First-principles data

OH-terminated amorphous SiO2 (4.1 OH nm⁻²), reaction O-[C3H9Si]* + Mo(NMe2)4 → O-Mo(NMe2)3* + [C3H9Si]NMe2 (Mo(NMe2)4 = tetrakis(dimethylamido)molybdenum) at a full inhibitor layer of (dimethylamino)trimethylsilane (bound by SiMe3(NMe2) + H* → SiC3H9* + C2H7N; 2.8 per nm²), simulation cell cross-section 1.45 nm² by r2SCAN+rVV10 (remark: not checked against measurements; its electronic state is in doubt; one patch of a glass that a learned potential made; the slab has a lower form) → reaction energy (from the separated reactants to the adsorbed products) 1.14 eV
otherwise H-terminated Si(111), band of the symmetric P-H stretch of PH2 bonded to Si (one mode per cell) at the reacting site after the step PH3(g) → PH2* + H* (at two neighbouring top atoms (bare Si and bare Si)), supercell cross-section 1.2 nm² by rev-vdW-DF2 (remark: the product may have lower forms) → mean length of the stretching bonds 1.436 Å
amorphous InGaZnO4 quenched at 3 K/ps, O atom (bonded to 1 In, 1 Ga and 1 Zn; 1.66 Å from the defect) at interstitial H (charge -1; as a hydroxyl; nearest metals Ga at 2.5 Å, Zn at 2.5 Å, In at 2.6 Å, In at 2.6 Å and Zn at 3.3 Å) by r2SCAN (remark: such values missed their lab check; a learned potential made the glass; it may ionize in a larger cell; metals trap two of the electrons, and in HSE06 such forms are almost never as stable as charge +1) → quadrupole coupling C_Q of ¹⁷O 4.53 MHz, field-gradient asymmetry η 0.34
Ir3Ge7-type trimolybdenum heptaantimonide, crystal structure from r2SCAN by r2SCAN + spin-orbit coupling + Boltzmann transport with a constant relaxation time (remark: the same calculation in r2SCAN missed its lab check on Hall coefficients for a constant mean free path) → ordinary weak-field Hall coefficient at 295 K (negative if electron-like) 0.925 ×10⁻¹⁰ m³/C
clean W(110) vs. a-Si3N4 bearing 4.3 NH2/nm² and 4.3 NH/nm², initial uptake of tetrakis(dimethylamido)hafnium after the inhibitor 2,2,6,6-tetramethyl-3,5-heptanedione (enol) (100 Pa; a layer with a one-molecule gap in each cell wherever it stays), precursor supplied at 10 Pa by transition-state theory on rev-vdW-DF2//r2SCAN+rVV10 (no better than guessing on published processes) (remark: this method missed its lab check on sticking probabilities; first steps on ideal surfaces, not a film's selectivity; one patch of a glass that a learned potential made; the slab has a lower form; this approach missed its lab check on selectivity; uptake on W(110) may be too high) → log10 of the uptake rate on W(110) over that on Si3N4 (150 °C) 3.5, log10 of the uptake rate on W(110) over that on Si3N4 (250 °C) 4.9, log10 of the uptake rate on W(110) over that on Si3N4 (350 °C) 5.8
amorphous form of Ga2O3, O atom (bonded to 3 Ga; 2.63 Å from the defect) at interstitial H (charge -1; as H on metal; nearest metals Ga at 1.6 Å, Ga at 2.2 Å, Ga at 2.5 Å, Ga at 2.6 Å and Ga at 3.2 Å) by r2SCAN (remark: such values missed their lab check; a learned potential made the glass; usually not the lowest form at this charge; includes a lasting rearrangement of the glass) → quadrupole coupling C_Q of ¹⁷O 5.36 MHz, field-gradient asymmetry η 0.38
Mo(110)/Ti3SiN4/Mo(110) heterostructure with bcc Mo and a melt-and-quench Ti3SiN4 layer of about 10 Å, mean of 3 small samples, listed from the bottom up, close-packed rows parallel by r2SCAN + Landauer transport (remark: this method missed its lab check on sharp joins of pure metals; a learned potential made the glass) → specific resistance 5.42 fΩ m²
α-trisilicon tetranitride, substitutional Sn impurity at the Si site, 6c site, 4-fold coordinated by nitrogen, average site–N distance 1.74 Å by r2SCAN with HSE06 band edges (remark: the host's gap may be too narrow) → transition level above valence band (0/-2) 4.50 eV, transition level below conduction band (0/-2) 1.64 eV
PtPb (P63/mmc, no. 194) by PBEsol (remark: not checked against measurements) → electron-phonon coupling constant λ 0.773, transport electron-phonon coupling constant λ_tr (along a) 0.647, transport electron-phonon coupling constant λ_tr (along c) 0.723, logarithmic average phonon energy ω_log 7.21 meV
freestanding (110)-oriented tetragonal HfO2 (P42/nmc) thin film with a thickness of 6 cation layers, (a, b, c) = (3.6, 3.6, 5.2) Å for indexing, 2:1 F-for-O exchange on both faces, 2 O replaced per face per 26 Å² cell by LDA on r2SCAN+rVV10 geometries (remark: not checked against measurements; it may have no barrier to the lower form; only metastable) → surface energy (mean of both faces, relative to the crystal and free HF and H2O at 0 K) -1.46 J/m2, energy relative to the bulk monoclinic (P21/c) phase and free HF and H2O at 0 K -279.8 meV per cation, magnitude of the difference between its faces' vacuum levels 0.00 eV
Ag (Fm-3m), interstitial H, another low site, H next to 4 Ag, 1.78 Å from the nearest ideal Ag site by RPBE on rescaled r2SCAN geometries (remark: not checked against measurements) → relative energy (above r2SCAN's most stable site, which has H next to 6 Ag; without zero-point energy) 0.02 eV
initially clean cubic TaN(100) after adsorption of 1.3 Cl atoms per nm², reaction Cl(g) → Cl(surface), 0.77 nm^2 surface supercell by rev-vdW-DF2//r2SCAN+rVV10 (remark: not checked against measurements; the starting surface has a lower form) → mean reaction energy (from zero up to this coverage) -4.24 eV
gas-phase electron-impact dissociative ionization FeF(CO)4 + e⁻ → F⁺ + Fe(CO)4 + 2e⁻ by r2SCAN-D4//ωB97X-D3(BJ) (remark: not checked against measurements; a ground state's spin is unsure) → thermochemical threshold energy at 0 K 21.28 eV
a free-standing (100) film of 6 cation layers cut from monoclinic (P21/c) ZrO2, 2×1 cell, bare by r2SCAN+rVV10 (remark: not checked against measurements) → mean bond length of O bound to 2 cations (at the surface) 1.98 Å, mean Bader charge of O bound to 2 cations (at the surface) -1.21 e, mean bond length of O bound to 4 cations (at the surface) 2.25 Å, mean Bader charge of O bound to 4 cations (at the surface) -1.39 e
0.25 ML O(hcp)/Ru(0001)-(2×2), surface Ru atom (bonded to 9 Ru, and to F of the adsorbate; 1.2 Å below the adsorbate-free surface's top heavy atom; one of 2 alike) beside intact adsorbed HfF4, adsorbed at a surface density of 0.99 × 10¹⁴ per cm² by r2SCAN ΔSCF on r2SCAN+rVV10 geometries (remark: its lab check passed, but had no case like this) → core-level Ru 3d5/2 binding energy (from the Fermi level, calibrated to one measured line) 279.65 eV, core-level Ru 3d5/2 binding-energy shift (relative to the substrate's own line) -0.35 eV, initial-state part of the Ru 3d5/2 shift (relative to the substrate's own line) -0.29 eV, final-state (screening) part of the Ru 3d5/2 shift (relative to the substrate's own line) -0.06 eV
H transfer to the surface, AlH3(N(CH3)3)* → AlH2(N(CH3)3)* + H*, on Mo(110) by harmonic transition-state theory on rev-vdW-DF2 (remark: this method missed its lab check on barriers; it probably has a faster way to split) → log10 of the forward rate constant in s⁻¹ (200 °C) 12.5, log10 of the forward rate constant in s⁻¹ (300 °C) 12.6, log10 of the forward rate constant in s⁻¹ (400 °C) 12.6, log10 of the backward rate constant in s⁻¹ (300 °C, per site at unit coverages) 10.8, log10 of the reaction probability per collision from the gas (300 °C) 0.0
clean TiN(100), reaction Mo(cht)(CO)3 → C10H7MoO3* + H* (by C-H scission, on the surface's metal atoms; Mo(cht)(CO)3 = tricarbonyl(cycloheptatriene)molybdenum) at a full inhibitor layer of butylphosphonic acid (bound by BuPO3H2 → PC4H10O3* + ½ H2; 5.6 per nm²), 1.78 nm² supercell, gas pressure 10 Pa by transition-state theory on r2SCAN+rVV10 (remark: not checked against measurements; a surface atom is drawn up, over an unknown barrier; from a constrained structure, not a true saddle; its electronic state is in doubt; with estimated vibrations) → log10 of the prefactor of the reaction from the adsorbed state in s⁻¹ (250 °C) 10.8, log10 of the rate constant of the reaction from the adsorbed state in s⁻¹ (250 °C) -82.1
near-interface H interstitial in SiO2/Si(111), 1.2 Å into the amorphous SiO2 from interface 2, bonded to 1 O at charge +1, bonded to 1 Si at charge -1, Fermi level at the VBM of Si, against H2 molecules by HSE06 (remark: one site in one model; not checked against measurements) → formation energy (charge +1) 0.63 eV, formation energy (charge -1) 2.10 eV
SiI2 adsorbed on Co/Si-terminated CoSi2(110) by detailed balance with unit sticking on optB88-vdW//rev-vdW-DF2 (remark: the same calculation in rev-vdW-DF2 missed its lab check on binding energies; an adsorbate has partly split) → log10 of the desorption rate constant in s⁻¹ (200 °C) -9.4, log10 of the desorption rate constant in s⁻¹ (300 °C) -4.8, log10 of the desorption rate constant in s⁻¹ (400 °C) -1.6
one Ne atom on free-standing monolayer h-BN with a triangular nine-atom hole (six B and three N) whose 9 rim atoms each carry one H, noncovalently adsorbed by r2SCAN+rVV10 → distance from the sheet's mid-plane 1.34 Å, lateral distance from the defect's centre 0.85 Å, Bader charge of Ne -0.01 e, shortest distance from the guest Ne to the sheet's H 2.59 Å, shortest distance from the guest Ne to the sheet's N 3.24 Å, largest displacement of an atom of the sheet 0.02 Å
an O vacancy with added F near the interface of amorphous Al2O3 on amorphous InGaZn4O7, 2.2 Å into the amorphous InGaZn4O7 from interface 1 by r2SCAN (remark: one site in one model; not checked against measurements) → binding energy (positive if bound) relative to a free F atom (charge +1 before and after) 6.25 eV, binding energy (positive if bound) relative to a free F atom (Fermi level at the CBM of amorphous InGaZn4O7) 5.64 eV
the gas-phase dissociation TiCl3(NMe2) → TiCl3 + NMe2 by ωB97M-V//ωB97X-D3(BJ) (remark: not checked against measurements) → bond dissociation energy at 0 K 2.89 eV
polycrystalline C11b MoSi2 interconnect line with a 1 nm nonconducting liner, trench twice as deep as wide, 295 K, diffuse walls, no grain boundaries by PBEsol + a Boltzmann-Landauer line model (remark: not checked against measurements; some of the line model's inputs missed their lab checks) → resistance per length (12 nm wide trench) 2360 Ω/μm
the midpoint of the slip by 1/3[1-100] on (0001) in a random hcp Ti0.917Al0.083 alloy, without segregation by r2SCAN (remark: not checked against measurements; a lower, probably false magnetic state was set aside) → generalized stacking fault energy 339 mJ/m²